DFT results

Crystal	Symmetry	Functional	Enthalpy of mixing ΔH_mix with respect to pure Fd-3m tin and Fd-3m carbon [meV atom⁻¹]
zinc-blende SnC	F-43m	vdW-DF-cx	718.6
Sn7C	P-43m, #215	MACE-MPA-0 (machine-learned potential)	328.9